Calculated properties

At the PBE level, Pb₂SnHf₃O₉ (P4/mmm) (remark: doubtful) shows a reciprocal of the direction-averaged inverse hole effective mass of 0.489 m0.

At the PBEsol level, Sr₂HfSnO₆ (I4/m) (remark: doubtful) shows a reciprocal of the direction-averaged inverse hole effective mass of 2.072 m0.